crystal & space group & case & functional & remark & result \\
\hline
MgZn4O5 & C2/m & +1.5% uniaxial strain along [001] & r²SCAN+D4 & - & energy relative to the unstrained cell 1.801 meV/atom; uniaxial stress, positive in tension 4.062 GPa \\
In$_2$GaAlO$_6$ & P-6m2, #187 & under biaxial strain of +1% in the (0001) plane, other dimensions fixed & MACE-MPA-0 (machine-learned potential) & - & energy relative to the unstrained cell 2.758 meV/atom; mean in-plane stress, positive in tension 3.717 GPa \\
C & - & sheet, +1.2% biaxial strain in its plane & SCC-DFTB+LJ (tight binding) & - & energy relative to the unstrained cell 12.71 meV/atom; mean in-plane stress, positive in tension 6.205 N/m \\
hexagonal BN & - & [0001] axis strained by +3%, remaining dimensions unchanged & r²SCAN+rVV10 & - & energy relative to the unstrained cell 0.233 meV/atom; uniaxial stress, positive in tension 0.998 GPa \\
SiGe5N8 & Pm & +1.6% biaxial strain in the (001) plane & DFT (r2SCAN) & - & energy relative to the unstrained cell 6.878 meV/atom; mean in-plane stress, positive in tension 5.890 GPa \\
tetragonal SnTiSr$_{2}$O$_{6}$ & I4/m & +1% (001) biaxial strain & rigid-ion Morse (force field) & doubtful & energy relative to the unstrained cell 2.178 meV/atom; mean in-plane stress, positive in tension 2.684 GPa \\
rhombohedral W$_{2}$NbTa$_{2}$C$_{5}$ & R$\bar{3}$m & -3% (0001) biaxial strain & DFT-PBEsol & - & energy relative to the unstrained cell 41.65 meV/atom; mean in-plane stress, positive in tension -21.15 GPa \\
tetragonal ordered Hf$_{0.5}$Zr$_{0.5}$O$_{2}$ & P$\bar{4}$m2 & -3% (100) biaxial strain & WC & - & energy relative to the unstrained cell 20.95 meV/atom; mean in-plane stress, positive in tension -10.66 GPa \\
orthorhombic Pt$_{2}$CoNi & Cmmm & -2% (010) biaxial strain & MACE-MPA-0 (machine-learned potential) & - & energy relative to the unstrained cell 10.35 meV/atom; mean in-plane stress, positive in tension -6.633 GPa \\
monoclinic NiTiHf$_{2}$Si$_{8}$ & Pm & +1.5% (001) biaxial strain & PET-OMat-S (machine-learned potential) & - & energy relative to the unstrained cell 3.439 meV/atom; mean in-plane stress, positive in tension 2.209 GPa \\
trigonal CrMoW$_{3}$N$_{5}$ & P3m1 & [0001] axis strained uniaxially by -0.5% & SevenNet-l3i5 (machine-learned potential) & - & energy relative to the unstrained cell 0.421 meV/atom; uniaxial stress, positive in tension -2.684 GPa \\
trigonal Al$_{2}$PBi & P3m1 & +1.6% (11$\bar{2}$0) biaxial strain & SevenNet-0 (machine-learned potential) & - & energy relative to the unstrained cell 3.336 meV/atom; mean in-plane stress, positive in tension 1.279 GPa \\